Simulation summary

DFT-LDA run on Ca-substituted wurtzite ZnO (8.33% cation-site substitution), (0001) film at -1% biaxial strain, one quasi-random Zn44Ca4O48 cell (remark: not checked against measurements) finished: electromechanical coupling coefficient k_t² = 8.1 %
r2SCAN+rVV10 run on wz-GaN, (0001) film at 0% biaxial strain (remark: not checked against measurements) finished: electromechanical coupling coefficient k_t² = 1.6 %